DFT results

Crystal & System & Theory & Remark & net adsorbate charge (Bader partitioning of the electron density) [e] & Δφ on adsorption [eV] & Largest harmonic frequency of the adsorbed species [1/cm] \\
\hline
SiH$_{3}$SiH$_{2}$SiH$_{2}$ adsorbed on (111)-oriented, Ni/Si-terminated NiSi after predeposition of 7.8 Ni atoms per nm² & 1.16 nm² cell & rev-vdW-DF2 & an adsorbate has partly split; an adsorbed state may be short-lived & 0.28 & 0.03 & 2140 \\
BH$_{2}$ on B/Rh(211) at an B precoverage of 10.3 atoms/nm² & 1.07 nm² cell & rev-vdW-DF2 & - & 0.02 & -0.01 & 2503 \\